Computed values

LuSc3O6 (C2/c) by DFT-PBE → cell volume per atom 13.4 Å^3/atom
Ni3B2 (C2/c) by DFT-r2SCAN → dissimilarity of the filled nickel d states to those of copper 0.54 eV